With DD-PBE0 + transition-state theory with r2SCAN prefactors, we obtain for interstitial H in amorphous InGaZnO4 of low density (4.75 g/cm³) (mean over samples) (remark: a learned potential made the glass; the activation energy is too high, to judge by measurements) a trap-limited defect diffusivity at 100 °C as log10(D in cm²/s), EF at the CBM, trapping in charge state -1 of -31.1, a trap-limited defect diffusivity at 200 °C as log10(D in cm²/s), EF at the CBM, trapping in charge state -1 of -24.7, a trap-limited defect diffusivity at 300 °C as log10(D in cm²/s), EF at the CBM, trapping in charge state -1 of -20.6 and a trap-limited defect diffusivity at 400 °C as log10(D in cm²/s), EF at the CBM, trapping in charge state -1 of -17.7.
Calculations on a surface O atom (bonded to Si, and to Hf of the adsorbate; 0.2 Å below the adsorbate-free surface's top heavy atom; one of 2 alike) beside reacted HfF4 (split into F2Hf (on O) and 2 × F (on Si)) on dried amorphous SiO2, with strained, exposed Si and 1.4 free OH per nm² (coverage 0.69 per nm²) with PBEsol ΔSCF on r2SCAN+rVV10 geometries (remark: its lab check passed, but had no case like this; one small patch, and a learned potential made the glass; the surface is metastable, as it has a lower form; other products may be lower) yield a binding energy Eb of the oxygen 1s level with respect to the vacuum level of the surface without adsorbates (calibrated to one measured line) of 537.23 eV and an O 1s BE shift from the substrate signal of -0.95 eV.
Calculations on the reaction acac* + HI* → Hacac* + I* on Ru(0001) (Hacac: acetylacetone (enol), acac: acetylacetonate) with RPBE//rev-vdW-DF2 (remark: not checked against measurements) yield a ΔE_rxn (species adsorbed separately) of -1.76 eV.
With rev-vdW-DF2, we obtain for the band of the bend of SiH bonded to three Si (4 modes per cell) at the reacting site before the step Si2H5* → SiH* + SiH4(g) (at two bonded surface atoms (Si-Si2H5 and Si-H)) on H/Si(110) (H-capped everywhere but the reacting site) (1.3 nm² per periodic cell) (remark: not checked against measurements) an infrared intensity per cell for polarization perpendicular to the surface of 2.6 km/mol.
With r2SCAN ΔSCF on r2SCAN+rVV10 geometries, we obtain for a surface Mo atom (bonded to 10 Mo, and to Si of the adsorbate; level with the adsorbate-free surface's top heavy atom; one of 2 alike) beside reacted SiCl4 (split into ClSi (on Mo) and 3 × Cl (on Mo)) on bare (110)-oriented molybdenum surface (surface coverage 0.89 nm⁻²) (remark: its lab check passed, but had no case like this; other products may be lower) a Mo 3d5/2 core-level binding energy relative to EF (calibrated against one experimental peak) of 227.54 eV, a Mo 3d5/2 BE shift from the substrate signal of -0.36 eV, an initial-state term of ΔEB(Mo 3d5/2) relative to the substrate line of -0.32 eV and a final-state contribution to the Mo 3d5/2 core-level shift relative to the substrate peak of -0.04 eV.
With r2SCAN meta-GGA, we obtain for Pca2_1 ZrO2:(Y,Ga) with 6.25% Y and 6.25% Ga on the cation sublattice and 3.12% charge-compensating V_O on the O sublattice (zero stress, single Zr28Y2Ga2O62 SQS, single domain, axis 1 ∥ long axis, axis 3 ∥ P (fluorite reference)) (remark: not checked against measurements; the polar phase is strongly distorted) an elastic constant C44 of 64 GPa, an elastic constant C55 of 53 GPa and an elastic constant C66 of 89 GPa.
With HSE06 hybrid DFT, we obtain for a Ti interstitial (Ti_i) in alpha-Si3N4 (remark: a lower state may be missing; less sure for a partly filled d or f shell; the host's gap may be too narrow; this method missed its lab check) a (3+/2+) thermodynamic transition level above the valence band edge of 0.48 eV, a (3+/2+) thermodynamic transition level below the conduction band edge of 5.65 eV, a (2+/+) thermodynamic transition level above the valence band edge of 3.70 eV, a (2+/+) thermodynamic transition level below the conduction band edge of 2.43 eV, a (+/0) thermodynamic transition level above the valence band edge of 4.58 eV and a (+/0) thermodynamic transition level below the conduction band edge of 1.55 eV.
With r2SCAN+rVV10, we obtain for the band of the O-H stretch of hydrogen-bonded OH bonded to two Hf (one mode per cell) at the reacting site after the step O-H* + O-HfCl3* → (O)2HfCl2* + HCl (earlier: HfCl4 binds at O-H and loses Cl as HCl) on hydroxylated monoclinic HfO2(-111) with terminal and bridging OH densities of 2.3 and 2.3 nm⁻² respectively (1.3 nm² per periodic cell) (remark: such values missed their lab check in r2SCAN+rVV10; the product may have lower forms; rough for a hydrogen-bonded group) a Morse-corrected vibrational frequency of 2831 cm⁻¹.
With a collision-limit estimate on PBE0-D3(BJ), we obtain for the gas-phase reaction [AlMe2Cl]2 → 2 AlMe2Cl (remark: not checked against measurements) a log10 of the upper-bound first-order rate constant (s⁻¹) in the high-pressure limit at 200 °C of 4.8, a log10 of the upper-bound first-order rate constant (s⁻¹) in the high-pressure limit at 300 °C of 7.2 and a log10 of the upper-bound first-order rate constant (s⁻¹) in the high-pressure limit at 400 °C of 8.9.